When a neutral Al vacancy (next to 6 Al and 6 Ga) in Ga2Al3 (R-3m) (65-atom cell) is calculated with HSE06 hybrid DFT, the density of electronic states g(E) within roughly 0.4 eV on either side of the Fermi level is 0.336 states/eV per atom.
We ran DFT (PBEsol) on orthorhombic ordered GaAs0.125Sb0.875 (Amm2) and found that its calculated energy separation between the highest filled and lowest empty states is 0.000 eV.
We ran MACE-MPA-0 (machine-learned potential) on monoclinic Rb3LiAg2BiSb (Pm) (remark: doubtful: it relaxed to a cell whose proportions differ from the given one's by over 8%) and found that its volume is 36.5 Å^3/atom.
When a neutral missing Zn atom (V_Zn) (site 2 of 2) in orthorhombic BeZn3S2Se2 (Cmm2) (calculated in a cell of 32 atoms) is calculated with HSE06 hybrid DFT (remark: doubtful), the cell spin magnetic moment is 0.250 μ_B and the max. atomic spin moment m_s is 0.028 μ_B.
We ran DFT (PBEsol) on the (001) surface of NbVMo3 (Cmcm) (4.4 Å film) and found that its E_vac − E_F is 4.54 eV.
We ran vdW-DF2 on trigonal InSiTe3 (P-31m) and found that its volume is 36.0 Å^3/atom.
We ran HSE06 hybrid DFT on the (11-20) surface of Ru2Co (P-6m2) (6.6 Å film) (remark: doubtful: it includes the strain energy of another functional's geometry) and found that its surface energy per unit area is 2.53 J m⁻².
When tetragonal RbHI2 (I4/mcm) is calculated with DFT (PBEsol), the orientationally averaged effective hole mass (harmonic average) is 0.762 m_e, the Voigt–Reuss–Hill shear modulus is 5.14 GPa, the Young's modulus (Voigt–Reuss–Hill average) is 13.16 GPa, the C11 is 19.19 GPa, the C12 is 9.79 GPa and the C13 is 6.05 GPa.
When substitutional Ir on the W site (Ir_W) in cubic WAl12 (Im-3) (on 1 of 4 sublattice sites) is calculated with r2SCAN meta-GGA (remark: doubtful), the ΔE_sub is -1.86 eV.
We ran r2SCAN meta-GGA on the (11-20) surface of Ag4CuIn3 (P3m1) (6.1 Å film) and found that its density of electronic states g(E) within roughly 0.2 eV on either side of the Fermi level is 0.377 states/eV per atom.
When YSc3Pt4Ag4 (Cm) is calculated with PET-MAD-S 1.6 (machine-learned potential), the formation energy is -0.83 eV per atom.
Measurements on SrSnO3 (Pnma) find an optical gap of 3.88 eV (298 K, direct allowed, undoped sample, UV-visible absorption). We ran DFT (PBEsol) on substitutional Sc on the Sn site (Sc_Sn) in orthorhombic strontium tin oxide (Imma) (on 1 of 6 sublattice sites) and found that its calculated widest band gap in the vicinity of the Fermi level is 2.587 eV and its calculated energy separation between the highest filled and lowest empty states is 0.000 eV.